rutile titania in P4_2/mnm by r2SCAN+U → calculated least direct gap 2.38 eV; vs experimental value: smallest direct gap = 3.2 eV (rutile)
Ca2P2S6 in P2_1/c by HSE06 hybrid DFT → calculated least direct gap 4.26 eV
Ge3Se2S in C2/m by HSE06 hybrid DFT → calculated least direct gap 0.09 eV
Rb2Li2SiO4 in P-1 by HSE06 hybrid DFT → calculated least direct gap 5.82 eV
fluorite-type radium fluoride by r2SCAN+U → calculated least direct gap 6.77 eV
SnGeO4 in Cmmm by r2SCANh → calculated least direct gap 2.91 eV, density 6.70 g/cm³, energy above competing phases 53 meV/atom
HgZn2S3 in Fdd2 by HSE06 hybrid DFT → calculated least direct gap 2.15 eV
wurtzite magnesium telluride by HSE06 hybrid DFT → calculated least direct gap 3.38 eV; vs experimental value: band gap = 3.49 eV (β, wurtzite, direct)
YZnPO in R-3m by HSE06 hybrid DFT → calculated least direct gap 2.09 eV
potassium tetrafluoroaurate in I4/mcm by HSE06 hybrid DFT → calculated least direct gap 4.61 eV
Nd2Ti3O8I2 in Pbcn by HSE06 hybrid DFT (remark: 4f levels left out) → calculated least direct gap 2.97 eV
tetragonal potassium azide by HSE06 hybrid DFT → calculated least direct gap 5.53 eV
Mg2ZnS3 in Cc by HSE06 hybrid DFT → calculated least direct gap 4.10 eV
AgZn2GaS4 in I-4 by HSE06 hybrid DFT → calculated least direct gap 2.49 eV
calcium monophosphide in P-62m by HSE06 hybrid DFT → calculated least direct gap 1.74 eV
CaMnSe2 in R-3m by HSE06 hybrid DFT → calculated least direct gap 2.92 eV, calculated band gap with spin-orbit coupling 2.79 eV